Calculated properties

crystal  space group  method  volume per atom [Å³/atom]
Zr4RuPd  P4/mmm  r2SCAN  19.5